First-principles data

Formula, Case, Theory, Remark, Result
gaseous InBr3(SMe2), name: tribromo(dimethyl sulfide)indium, G0W0@ωB97X-D3(BJ)//ωB97X-D3(BJ), -, "binding energy of occupied level 1 counted down from the HOMO, degenerate levels counted once 10.3 eV"
gaseous HfPh(OMe)3, name: trimethoxo(phenyl)hafnium, G0W0@ωB97X-D3(BJ)//ωB97X-D3(BJ), not checked against measurements, "binding energy of occupied level 1 counted down from the HOMO, degenerate levels counted once 8.7 eV; binding energy of occupied level 2 counted down from the HOMO, degenerate levels counted once 9.2 eV; binding energy of occupied level 3 counted down from the HOMO, degenerate levels counted once 10.2 eV; binding energy of occupied level 4 counted down from the HOMO, degenerate levels counted once 10.7 eV; binding energy of occupied level 5 counted down from the HOMO, degenerate levels counted once 11.2 eV; binding energy of occupied level 6 counted down from the HOMO, degenerate levels counted once 11.6 eV"
gaseous MgPh2, name: diphenylmagnesium, G0W0@ωB97X-D3(BJ)//ωB97X-D3(BJ), -, "binding energy of occupied level 1 counted down from the HOMO, degenerate levels counted once 8.9 eV"
gaseous SbCl3(PMe3), name: trichloro(trimethylphosphine)antimony, G0W0@ωB97X-D3(BJ)//ωB97X-D3(BJ), -, "binding energy of occupied level 1 counted down from the HOMO, degenerate levels counted once 8.9 eV"
gaseous ZrHF, name: fluorohydridozirconium, G0W0@ωB97X-D3(BJ)//ωB97X-D3(BJ), not checked against measurements, "binding energy of occupied level 1 counted down from the HOMO, degenerate levels counted once 7.1 eV; binding energy of occupied level 2 counted down from the HOMO, degenerate levels counted once 7.5 eV; binding energy of occupied level 3 counted down from the HOMO, degenerate levels counted once 10.4 eV; binding energy of occupied level 4 counted down from the HOMO, degenerate levels counted once 14.7 eV; binding energy of occupied level 5 counted down from the HOMO, degenerate levels counted once 15.1 eV; binding energy of occupied level 6 counted down from the HOMO, degenerate levels counted once 34.2 eV"
gaseous GeH(CF3), name: hydrido(trifluoromethyl)germanium, G0W0@ωB97X-D3(BJ)//ωB97X-D3(BJ), -, "binding energy of occupied level 1 counted down from the HOMO, degenerate levels counted once 10.1 eV; binding energy of occupied level 2 counted down from the HOMO, degenerate levels counted once 11.8 eV; binding energy of occupied level 3 counted down from the HOMO, degenerate levels counted once 14.9 eV; binding energy of occupied level 4 counted down from the HOMO, degenerate levels counted once 15.5 eV; binding energy of occupied level 5 counted down from the HOMO, degenerate levels counted once 16.5 eV; binding energy of occupied level 6 counted down from the HOMO, degenerate levels counted once 16.7 eV"
gaseous Hf(NMe2)(OH)2, name: (dimethylamido)dihydroxohafnium, G0W0@ωB97X-D3(BJ)//ωB97X-D3(BJ), not checked against measurements, "binding energy of occupied level 1 counted down from the HOMO, degenerate levels counted once 6.1 eV; binding energy of occupied level 2 counted down from the HOMO, degenerate levels counted once 8.4 eV; binding energy of occupied level 3 counted down from the HOMO, degenerate levels counted once 10.9 eV; binding energy of occupied level 4 counted down from the HOMO, degenerate levels counted once 11.6 eV; binding energy of occupied level 5 counted down from the HOMO, degenerate levels counted once 11.9 eV; binding energy of occupied level 6 counted down from the HOMO, degenerate levels counted once 12.1 eV"
gaseous MoCl5(SMe2), name: pentachloro(dimethyl sulfide)molybdenum, G0W0@ωB97X-D3(BJ)//ωB97X-D3(BJ), not checked against measurements, "binding energy of occupied level 1 counted down from the HOMO, degenerate levels counted once 9.0 eV; binding energy of occupied level 2 counted down from the HOMO, degenerate levels counted once 10.3 eV; binding energy of occupied level 3 counted down from the HOMO, degenerate levels counted once 10.5 eV; binding energy of occupied level 4 counted down from the HOMO, degenerate levels counted once 11.0 eV; binding energy of occupied level 5 counted down from the HOMO, degenerate levels counted once 11.2 eV; binding energy of occupied level 6 counted down from the HOMO, degenerate levels counted once 11.6 eV"
gaseous SbH2(NHMe), name: dihydrido(methylamido)antimony, G0W0@ωB97X-D3(BJ)//ωB97X-D3(BJ), -, "binding energy of occupied level 1 counted down from the HOMO, degenerate levels counted once 9.1 eV"
gaseous Y(NHMe)3, name: tris(methylamido)yttrium, G0W0@ωB97X-D3(BJ)//ωB97X-D3(BJ), not checked against measurements, "binding energy of occupied level 1 counted down from the HOMO, degenerate levels counted once 8.0 eV; binding energy of occupied level 2 counted down from the HOMO, degenerate levels counted once 8.3 eV; binding energy of occupied level 3 counted down from the HOMO, degenerate levels counted once 10.6 eV; binding energy of occupied level 4 counted down from the HOMO, degenerate levels counted once 11.1 eV; binding energy of occupied level 5 counted down from the HOMO, degenerate levels counted once 13.2 eV; binding energy of occupied level 6 counted down from the HOMO, degenerate levels counted once 13.6 eV"
gaseous BiI, name: bismuth monoiodide, G0W0@ωB97X-D3(BJ)//ωB97X-D3(BJ), not checked against measurements, "binding energy of occupied level 1 counted down from the HOMO, degenerate levels counted once 8.1 eV; binding energy of occupied level 2 counted down from the HOMO, degenerate levels counted once 9.8 eV; binding energy of occupied level 3 counted down from the HOMO, degenerate levels counted once 10.3 eV; binding energy of occupied level 4 counted down from the HOMO, degenerate levels counted once 10.6 eV; binding energy of occupied level 5 counted down from the HOMO, degenerate levels counted once 10.9 eV; binding energy of occupied level 6 counted down from the HOMO, degenerate levels counted once 16.9 eV"
gaseous Sc(iPr)Cl2, name: dichloro(isopropyl)scandium, G0W0@ωB97X-D3(BJ)//ωB97X-D3(BJ), not checked against measurements, "binding energy of occupied level 1 counted down from the HOMO, degenerate levels counted once 8.9 eV; binding energy of occupied level 2 counted down from the HOMO, degenerate levels counted once 11.5 eV; binding energy of occupied level 3 counted down from the HOMO, degenerate levels counted once 11.6 eV; binding energy of occupied level 4 counted down from the HOMO, degenerate levels counted once 12.0 eV; binding energy of occupied level 5 counted down from the HOMO, degenerate levels counted once 12.6 eV; binding energy of occupied level 6 counted down from the HOMO, degenerate levels counted once 12.8 eV"
gaseous Si(O)H2, name: dihydridooxosilicon, G0W0@ωB97X-D3(BJ)//ωB97X-D3(BJ), -, "binding energy of occupied level 1 counted down from the HOMO, degenerate levels counted once 11.1 eV; binding energy of occupied level 2 counted down from the HOMO, degenerate levels counted once 11.8 eV; binding energy of occupied level 3 counted down from the HOMO, degenerate levels counted once 12.9 eV; binding energy of occupied level 4 counted down from the HOMO, degenerate levels counted once 14.4 eV; binding energy of occupied level 5 counted down from the HOMO, degenerate levels counted once 18.1 eV"
gaseous InH, name: indium monohydride, G0W0@ωB97X-D3(BJ)//ωB97X-D3(BJ), -, "binding energy of occupied level 1 counted down from the HOMO, degenerate levels counted once 8.0 eV"
gaseous MnBr, name: manganese monobromide, G0W0@ωB97X-D3(BJ)//ωB97X-D3(BJ), not checked against measurements, "binding energy of occupied level 1 counted down from the HOMO, degenerate levels counted once 7.9 eV; binding energy of occupied level 2 counted down from the HOMO, degenerate levels counted once 10.2 eV; binding energy of occupied level 3 counted down from the HOMO, degenerate levels counted once 10.2 eV; binding energy of occupied level 4 counted down from the HOMO, degenerate levels counted once 11.4 eV; binding energy of occupied level 5 counted down from the HOMO, degenerate levels counted once 11.5 eV; binding energy of occupied level 6 counted down from the HOMO, degenerate levels counted once 14.3 eV"
gaseous AuCl(PF3), name: chloro(trifluorophosphine)gold, G0W0@ωB97X-D3(BJ)//ωB97X-D3(BJ), not checked against measurements, "binding energy of occupied level 1 counted down from the HOMO, degenerate levels counted once 10.4 eV; binding energy of occupied level 2 counted down from the HOMO, degenerate levels counted once 11.1 eV; binding energy of occupied level 3 counted down from the HOMO, degenerate levels counted once 12.3 eV; binding energy of occupied level 4 counted down from the HOMO, degenerate levels counted once 12.5 eV; binding energy of occupied level 5 counted down from the HOMO, degenerate levels counted once 13.5 eV; binding energy of occupied level 6 counted down from the HOMO, degenerate levels counted once 16.3 eV"